post-reactive complex in the gas-phase abstraction reaction of MoO<sub>2</sub>F<sub>2</sub> with SiCl<sub>3</sub> to give MoO<sub>2</sub>F and SiCl<sub>3</sub>F, multiplicity: doublet | r2SCAN-D4//ωB97X-D3(BJ) (remark: not checked against measurements) | enthalpy at 298 K relative to the separated reactants: -73.3 kJ/mol
product complex for the gas-phase ligand-exchange reaction InH<sub>2</sub>(CH<sub>3</sub>) + AlH<sub>3</sub> → InH<sub>3</sub> + AlH<sub>2</sub>(CH<sub>3</sub>), S = 0 | r2SCAN-D4//ωB97X-D3(BJ) (remark: not checked against measurements) | enthalpy at 298 K relative to the separated reactants: -153.2 kJ/mol
pre-reaction complex of the gas-phase protolysis WCl<sub>4</sub>F + HF → WCl<sub>3</sub>F<sub>2</sub> + HCl, multiplicity: doublet | PW6B95-D3(BJ)//ωB97X-D3(BJ) (remark: not checked against measurements; strong spin-orbit coupling is left out) | enthalpy at 298 K relative to the separated reactants: -25.1 kJ/mol
intermediate complex in the ligand exchange CuI + Al(C<sub>2</sub>H<sub>5</sub>)<sub>3</sub> → Cu(C<sub>2</sub>H<sub>5</sub>) + Al(C<sub>2</sub>H<sub>5</sub>)<sub>2</sub>I in the gas phase, singlet, with both the reactant and the product bonds | ωB97M-V//ωB97X-D3(BJ) (remark: not checked against measurements) | enthalpy at 298 K relative to the separated reactants: -137.8 kJ/mol
intermediate complex in the ligand exchange WOF<sub>4</sub> + Al(CH<sub>3</sub>)<sub>2</sub>Cl → WOClF<sub>3</sub> + Al(CH<sub>3</sub>)<sub>2</sub>F in the gas phase, singlet, with both the reactant and the product bonds | r2SCAN-D4//ωB97X-D3(BJ) (remark: not checked against measurements) | enthalpy at 298 K relative to the separated reactants: -102.8 kJ/mol
pre-reaction complex of the gas-phase protolysis Ta(NH<sub>2</sub>)<sub>3</sub>Br<sub>2</sub> + NH<sub>3</sub> → Ta(NH<sub>2</sub>)<sub>4</sub>Br + HBr, S = 0 | PW6B95-D3(BJ)//ωB97X-D3(BJ) (remark: not checked against measurements) | enthalpy at 298 K relative to the separated reactants: -83.8 kJ/mol
reactant complex of the gas-phase protolysis MoO2(acac)2 + (CH3)3CNH2 → MoO2((CH3)3CNH)(acac) + Hacac, singlet; Hacac: acetylacetone (enol), acac: acetylacetonate | PW6B95-D3(BJ)//ωB97X-D3(BJ) (remark: not checked against measurements) | enthalpy at 298 K relative to the separated reactants: -29.8 kJ/mol
pre-reaction complex of the gas-phase protolysis MoOCl<sub>3</sub> + HCOOH → MoO(HCOO)Cl<sub>2</sub> + HCl, multiplicity: doublet | r2SCAN-D4//ωB97X-D3(BJ) (remark: not checked against measurements) | enthalpy at 298 K relative to the separated reactants: -88.4 kJ/mol
the product complex of the gas-phase ligand exchange Ta((CH3)3CN)(N(CH3)2)3 + Al(CH3)3 → Ta((CH3)3CN)(N(CH3)2)2(CH3) + Al(N(CH3)2)(CH3)2, singlet | PBE0-D3(BJ)//ωB97X-D3(BJ) (remark: not checked against measurements) | enthalpy at 298 K relative to the separated reactants: -165.5 kJ/mol
product complex for the gas-phase ligand-exchange reaction WH<sub>2</sub>(O)F<sub>2</sub> + BH<sub>3</sub> → WH<sub>3</sub>(O)F + BH<sub>2</sub>F, S = 0 | PW6B95-D3(BJ)//ωB97X-D3(BJ) (ωB97X-V for some structures) (remark: not checked against measurements) | enthalpy at 298 K relative to the separated reactants: -125.0 kJ/mol
product complex of the gas-phase protolysis Pt(MeCp)(CH3)3 + PH3 → Pt(CH3)3(PH2) + MeCpH, singlet; MeCpH: 1-methylcyclopentadiene | r2SCAN-D4//ωB97X-D3(BJ) (remark: not checked against measurements) | enthalpy at 298 K relative to the separated reactants: 26.2 kJ/mol
intermediate in the insertion reaction HfCl<sub>4</sub> + SiHCl → Hf(SiHCl<sub>2</sub>)Cl<sub>3</sub> in the gas phase, off-path singlet with both the original and the newly formed bonds | ωB97M-V//ωB97X-D3(BJ) (remark: not checked against measurements) | enthalpy at 298 K relative to the separated reactants: -102.0 kJ/mol
product complex for the gas-phase ligand-exchange reaction TaHI<sub>4</sub> + AlH<sub>3</sub> → TaH<sub>2</sub>I<sub>3</sub> + AlH<sub>2</sub>I, S = 0 | PBE0-D3(BJ)//ωB97X-D3(BJ) (remark: not checked against measurements) | enthalpy at 298 K relative to the separated reactants: -142.8 kJ/mol
reactant complex (RC) of Hf(N(CH<sub>3</sub>)<sub>2</sub>)4 + HCOOH → Hf(N(CH<sub>3</sub>)<sub>2</sub>)3(HCOO) + HN(CH<sub>3</sub>)<sub>2</sub>, a gas-phase protolysis, S = 0 | ωB97M-V//ωB97X-D3(BJ) (remark: not checked against measurements) | enthalpy at 298 K relative to the separated reactants: -43.5 kJ/mol
intermediate of the gas-phase ligand exchange ScCp2Cl + AlCl3 → ScCpCl2 + AlCpCl2, singlet, with both the reactant and the product bonds | ωB97M-V//ωB97X-D3(BJ) (remark: not checked against measurements) | enthalpy at 298 K relative to the separated reactants: -77.5 kJ/mol
pre-reaction complex of the gas-phase protolysis SiF(OCH<sub>3</sub>)<sub>3</sub> + HF → SiF<sub>2</sub>(OCH<sub>3</sub>)<sub>2</sub> + CH<sub>3</sub>OH, S = 0 | r2SCAN-D4//ωB97X-D3(BJ) (remark: not checked against measurements) | enthalpy at 298 K relative to the separated reactants: -36.1 kJ/mol